| Crystal | Space group | Case | Functional | Remark | Result |
|---|---|---|---|---|---|
| monoclinic ordered Sc<sub>0.5</sub>In<sub>0.5</sub>N | C2/m | - | DFT-PBE | - | lattice parameter a 10.82 angstrom; lattice parameter b 3.270 angstrom; unit cell dimension c 5.639 angstrom; density ρ 6.332 g cm⁻³; ⟨d<sub>NN</sub>⟩ 2.280 angstrom; angle between the a and c axes of the conventional cell 99.25 degrees |
| orthorhombic Cs<sub>2</sub>SnBr<sub>3</sub>I<sub>3</sub> | Fmm2 | S<sub>I</sub> (site 2 of 2), 16.7% S doping | DFT-PBE | - | lattice parameter a 11.27 angstrom; lattice parameter b 12.16 angstrom; unit cell dimension c 11.45 angstrom; ⟨d<sub>NN</sub>⟩ at the dopant site 2.411 angstrom; relative variation of the volume per atom -2.048 % |
| trigonal Hf<sub>2</sub>ZrSe<sub>4</sub>Te<sub>2</sub> | P3m1 | P<sub>Se</sub> (site 4 of 4), 1/16 substitution | r2SCAN+D3(BJ) | - | lattice parameter a 3.814 angstrom; unit cell dimension c 18.91 angstrom; doped-site bond distance d<sub>avg</sub>, averaged over the 3 nearest neighbours 2.547 angstrom; relative variation of the volume per atom -1.608 % |
| tetragonal ordered K<sub>0.4</sub>Na<sub>0.6</sub>Cl | I4/mmm | - | DFT-PBEsol | - | lattice parameter a 4.204 angstrom; unit cell dimension c 29.11 angstrom; density ρ 2.094 g cm⁻³; ⟨d<sub>NN</sub>⟩ 2.812 angstrom; minimum interatomic distance 2.722 angstrom |
| orthorhombic WNiSi | Amm2 | Au<sub>Ni</sub> (next to 6 Si), 8.33% Au doping | DFT-PBEsol | - | lattice parameter a 7.631 angstrom; lattice parameter b 4.824 angstrom; unit cell dimension c 8.105 angstrom; doped-site bond distance d<sub>avg</sub>, averaged over the 6 nearest neighbours 2.474 angstrom; relative variation of the volume per atom 2.036 % |
| Li3Zn | Fm-3m | As substituting for Zn, 1 in 8 | DFT-r2SCAN | doubtful | lattice parameter a 6.321 angstrom; doped-site bond distance d<sub>avg</sub>, averaged over the 8 nearest neighbours 2.624 angstrom; relative variation of the volume per atom -1.327 % |
| rhombohedral ordered Hf<sub>0.2</sub>Ti<sub>0.8</sub>N | R-3m | P<sub>N</sub> (site 2 of 3), 1/20 substitution | DFT-r2SCAN | - | lattice parameter a 3.077 angstrom; unit cell dimension c 37.42 angstrom; doped-site bond distance d<sub>avg</sub>, averaged over the 6 nearest neighbours 2.318 angstrom; relative variation of the volume per atom 3.027 % |
| ZrNbCN | P4/mmm | under +3.6% of biaxial strain in the (001) plane (on the ordered crystal's own axes) | DFT-PBEsol | - | lattice parameter a 3.290 angstrom; unit cell dimension c 4.471 angstrom |